DFT results

| Crystal | Symmetry | Case | Functional | Remark | Result |
|---|---|---|---|---|---|
| AlN | P63mc, no. 186 | Al knock-on, wurtzite, PKA bonded to 4 N, 192-atom supercell at 0 K, recoil along [-0.52 1 -0.48 0.13], 41° from the nearest bond direction, impact parameter 0.4 Å to the Al atom 3.1 Å ahead | r2SCAN molecular dynamics | - | highest kinetic energy reached by any atom except the primary knock-on atom after a recoil of 35.7 eV 6.3 eV; highest kinetic energy reached by any atom except the primary knock-on atom after a recoil of 42.8 eV 8.2 eV; highest kinetic energy reached by any atom except the primary knock-on atom after a recoil of 51.4 eV 10.4 eV; highest kinetic energy reached by any atom except the primary knock-on atom after a recoil of 56.3 eV 11.6 eV; highest kinetic energy reached by any atom except the primary knock-on atom after a recoil of 61.6 eV 13.1 eV |
| HfO2 | - | recoiling Hf atom, monoclinic baddeleyite structure, axes a < b < c, β = 99°, bonded to 7 O, 192-atom cell at 0 K, kicked along [-0.6 -0.44 1], 25° from pointing at a bonded neighbour, on a line that passes 0.9 Å from the O atom 2.0 Å ahead | r2SCAN molecular dynamics | may be off, as a trajectory didn't conserve energy well | highest kinetic energy reached by any atom except the primary knock-on atom after a recoil of 17.2 eV 2.9 eV |